Calculations on the (310) surface of Zr3InC in Pm-3m with r2SCAN yield a surface energy per unit area of 2.02 J m-2. Calculations on a (110)-oriented surface of MgSr in Pm-3m with r2SCAN yield a surface energy per unit area of 0.52 J m-2. With r2SCAN, we obtain for a (001)-oriented surface of Bi8Cu3Pr4 in P-42m a surface energy per unit area of 0.69 J m-2. Calculations on a (20-21)-oriented surface of IrNbSi in P-62m with r2SCAN yield a surface energy per unit area of 2.32 J m-2. Calculations on a (101)-oriented surface of lead zirconate titanate 50/50 in P4mm with r2SCAN yield a surface energy per unit area of 0.99 J m-2. Calculations on a (101)-oriented surface of Mo2P3O12 in P1 with r2SCAN+U yield a surface energy per unit area of 0.86 J m-2. With r2SCAN, we obtain for a (150)-oriented surface of tungsten aluminium boride MAB phase a surface energy per unit area of 2.20 J m-2. Calculations on a (10-10)-oriented surface of BiErO3 in R3c with r2SCAN+rVV10 yield a surface energy per unit area of 1.19 J m-2.